DFT results

Task: estimate the r2SCAN+rVV10 result for wurtzite AlN with Mg on 16.7% of the cation sites and Si on 16.7% of the cation sites ((0001) film at -2% biaxial strain, one quasi-random Al32Mg8Si8N48 cell).
Answer: density 3.322 g/cm³, effective polar phonon frequency (perpendicular to c) 687 cm-1 and effective polar phonon frequency (along c) 633 cm-1

Q: What does HSE06 ΔSCF on r2SCAN geometries give for substitutional boron on the germanium site paired with an oxygen interstitial (B(Ge)–Oᵢ) in zinc-blende Si₀.₅Ge₀.₅ (an ordered alloy, charge -1, atom: Si with 1 B at 2.09 Å and 3 Ge at 2.39 to 2.44 Å, 2.1 Å from the defect) (remark: such values missed their lab check; one k-point can split like atoms by about 0.3 eV; the frozen core may make Si's shifts 10 to 20% too large)?
A: The core-level Si 2p binding-energy shift (relative to the perfect crystal) is -0.55 eV.

Task: estimate the r2SCAN+rVV10 result for a single Rh adatom at an Ru-substituted B-type step of Rh(111), with every second edge atom replaced by Ru (remark: this method missed its lab check on metal adatoms; the slab's magnetism may be an artefact; the added element's arrangement is assumed).
Answer: adsorption energy at the step's foot, from the free atom (negative if bound) -5.267 eV

Task: estimate the ωB97M-V/SMD//B3LYP-D4 result for the aqueous cleavage of the Si-N bond of Si(NH2)3-NHCH3 (a cluster model of SiCN) by F⁻ (3 further explicit waters, etchant at 1 mol/L, associative path) (remark: this method missed its lab check).
Answer: electronic energy of the reactant complex relative to the separated reactants -40.8 kJ/mol, electronic energy of the first transition state relative to the separated reactants (Si-F forms) -5.0 kJ/mol, electronic energy of the first intermediate relative to the separated reactants (adduct) -28.6 kJ/mol, electronic energy of the second transition state relative to the separated reactants (H transfer) -21.9 kJ/mol, electronic energy of the second intermediate relative to the separated reactants (adduct) -44.4 kJ/mol and electronic energy of the third transition state relative to the separated reactants (Si-N breaks) -6.8 kJ/mol